Q: What does SevenNet-0+D3(BJ) (machine-learned potential) give for a neutral Ga monovacancy (V_Ga) (site 4 of 5) in InGa₅As₆ (space group P1, #1) (24-atom cell, chemical potentials of the pure elements)?
A: The formation energy is 1.99 eV.

Task: estimate the r2SCAN+D3(BJ) result for a neutral native S interstitial (Sᵢ) in rock salt CdS (space group Fm3̄m, #225) (32-atom supercell, S-rich conditions) (remark: doubtful: it includes the strain energy of another functional's geometry).
Answer: formation energy 1.32 eV

Task: estimate the DFT-r2SCAN result for a neutral Zn vacancy in ScZnInO4 (space group R3m) (28-atom cell, from the pure elements).
Answer: formation energy 6.12 eV

Task: estimate the rev-vdW-DF2 result for a neutral Se monovacancy (V_Se) (site 6 of 7) in ordered WSe₁.₇₅Te₀.₂₅ (space group P3m1, #156) (36-atom cell, chemical potentials of the pure elements).
Answer: formation energy 3.21 eV

Q: What does RPBE give for a neutral In-on-Sb antisite in SbIn2As3 (space group P-6m2) (24-atom cell, from the pure elements) (remark: doubtful: it includes the strain energy of another functional's geometry)?
A: The formation energy is -0.48 eV.

Q: What does DFT-r2SCAN give for a neutral lattice vacancy (V_Si) in Si-II (32-atom cell, chemical potentials of the pure elements) (remark: doubtful: it includes the strain energy of another functional's geometry)?
A: The formation energy is 0.85 eV.
Experiment gives Si (Fd-3m) a vacancy formation energy of 3.6 eV (error 0.2 eV).

Task: estimate the DFT-PBE result for a neutral Mn-on-Co antisite (Mn_Co) (next to 2 Fe, 2 Mn and 4 Si) in MnFe₂Co₆Si₃ (space group I4/mmm, #139) (24-atom cell, chemical potentials of the pure elements).
Answer: formation energy 0.20 eV

Task: estimate the DFT-PBE result for a neutral Se vacancy (next to 1 Cd and 3 Hg) in Cd2HgZnSe4 (space group P3m1) (32-atom cell, from the pure elements).
Answer: formation energy 1.41 eV

Q: What does PET-MAD-S 1.6+D3(BJ) (machine-learned potential) give for a neutral Sn-on-C antisite (Sn_C) (site 1 of 3) in SnC (space group P6₃mc, #186) (48-atom supercell, Sn-rich conditions)?
A: The formation energy is 4.40 eV.

Q: What does MACE-MPA-0 (machine-learned potential) give for a neutral S vacancy (site 1 of 8) in NbWMo2S8 (space group P1) (24-atom cell, from the pure elements) (remark: doubtful: it includes the strain energy of another functional's geometry)?
A: The formation energy is 2.86 eV.

Task: estimate the r2SCAN+D3(BJ) result for a neutral Se-on-Te antisite (Se_Te) in ordered WSSe₀.₅Te₀.₅ (space group P3m1, #156) (24-atom cell, chemical potentials of the pure elements).
Answer: formation energy -1.09 eV

Task: estimate the DFT-r2SCAN result for a neutral Ti monovacancy (V_Ti) in C54 TiSi₂ (36-atom supercell at +2.4% equibiaxial strain parallel to (001), Si-rich growth conditions) (remark: doubtful: it includes the strain energy of another functional's geometry).
Answer: formation energy 2.72 eV

Task: estimate the DFT-r2SCAN result for a neutral C vacancy (next to 2 Hf and 4 Ti) in TiHfCN (space group I-4m2) (32-atom cell, from the pure elements).
Answer: formation energy 1.43 eV

Q: What does DFT-r2SCAN give for a neutral Al monovacancy (V_Al) in ScZnAlO₄ (space group R3m, #160) (28-atom cell, chemical potentials of the pure elements) (remark: doubtful: it includes the strain energy of another functional's geometry)?
A: The formation energy is 12.22 eV.

Q: What does PET-MAD-S 1.6 (machine-learned potential) give for a neutral Rh-on-Cu antisite (Rh_Cu) in RhCuAl₂ (space group P4/mmm, #123) (32-atom cell, chemical potentials of the pure elements)?
A: The formation energy is -1.94 eV.

Task: estimate the MACE-MPA-0 (machine-learned potential) result for a neutral Ga-on-Sb antisite (Ga_Sb) (next to 3 Ga and 1 In) in ordered In₀.₄Ga₀.₆As₀.₆Sb₀.₄ (space group Cm, #8) (30-atom cell, chemical potentials of the pure elements).
Answer: formation energy 0.78 eV

Q: What does DFT-PBEsol give for a neutral Hf vacancy in Hf2CoCu (space group P4/mmm) (32-atom cell, from the pure elements)?
A: The formation energy is 2.15 eV.

Q: What does MACE-MPA-0 (machine-learned potential) give for a neutral Ba monovacancy (V_Ba) in tetragonal BaTiO₃ (30-atom cell, chemical potentials of the pure elements)?
A: The formation energy is 8.23 eV.

Task: estimate the DFT-r2SCAN result for a neutral Li monovacancy (V_Li) (13-fold site) in Li₂Si (space group R3̄m, #166) (24-atom supercell, Si-rich conditions).
Answer: formation energy 0.88 eV

Q: What does MACE-MPA-0 (machine-learned potential) give for a neutral Nb-on-Mo antisite (Nb_Mo) (site 2 of 3) in NbMo₃S₇Se (space group P3m1, #156) (36-atom cell, chemical potentials of the pure elements) (remark: doubtful: it includes the strain energy of another functional's geometry)?
A: The formation energy is -0.33 eV.

Q: What does PBEsol+D3(BJ) give for a neutral In-on-As antisite (In_As) (site 2 of 7) in In₂Ga₅As₇ (space group P1, #1) (28-atom cell, chemical potentials of the pure elements) (remark: doubtful: it includes the strain energy of another functional's geometry)?
A: The formation energy is 1.96 eV.

Task: estimate the DFT-r2SCAN result for a neutral O interstitial (Oᵢ) in ZrN (space group P6₃/mmc, #194) (36-atom supercell, Zr-rich conditions) (remark: doubtful: it includes the strain energy of another functional's geometry).
Answer: formation energy -0.64 eV

Task: estimate the PET-MAD-S 1.6 (machine-learned potential) result for a neutral S vacancy (site 2 of 3) in WNbS3Te (space group P3m1) (24-atom cell, from the pure elements) (remark: doubtful: it includes the strain energy of another functional's geometry).
Answer: formation energy 3.79 eV

Q: What does DFT-PBE give for a neutral native Cd interstitial (Cdᵢ) in ordered Mg₀.₅Cd₀.₅GeAs₂ (space group I4̄, #82) (32-atom cell, chemical potentials of the pure elements) (remark: doubtful)?
A: The formation energy is 1.78 eV.

Q: What does DFT-PBEsol give for a neutral native Ga interstitial (Gaᵢ) in InGaAl₄As₆ (space group P2, #3) (24-atom cell, chemical potentials of the pure elements) (remark: doubtful)?
A: The formation energy is 2.47 eV.

Q: What does DFT-PBEsol give for a neutral Al monovacancy (V_Al) (next to 8 Al, 2 Ta, 1 Ti and 1 W) in TiWTa₄Al₁₈ (space group Cmmm, #65) (48-atom cell, chemical potentials of the pure elements)?
A: The formation energy is 2.29 eV.

Task: estimate the rev-vdW-DF2 result for a neutral native Se interstitial (Seᵢ) in WSeTe (space group P6̄m2, #187) (24-atom cell, chemical potentials of the pure elements).
Answer: formation energy 3.42 eV

Q: What does DFT-PBEsol give for a neutral Cd monovacancy (V_Cd) in chalcopyrite CdGeAs₂ (32-atom cell, chemical potentials of the pure elements)?
A: The formation energy is 1.94 eV.

Task: estimate the DFT-PBEsol result for a neutral As-on-P antisite (As_P) in Ga₂AlPAs₂ (space group I4̄m2, #119) (30-atom cell, chemical potentials of the pure elements).
Answer: formation energy 0.14 eV

Task: estimate the SCAN result for a neutral N interstitial (Nᵢ) in Cs₂CuF₆ (space group Fm3̄m, #225) (36-atom cell, chemical potentials of the pure elements) (remark: doubtful: it includes the strain energy of another functional's geometry).
Answer: formation energy 0.87 eV

Task: estimate the RPBE result for a neutral Fe vacancy in FeSbAs (space group Pmn21) (24-atom cell, from the pure elements) (remark: doubtful: it includes the strain energy of another functional's geometry).
Answer: formation energy 1.18 eV

Q: What does DFT-PBE give for a neutral N monovacancy (V_N) in w-BN (48-atom supercell, N-rich conditions)?
A: The formation energy is 7.73 eV.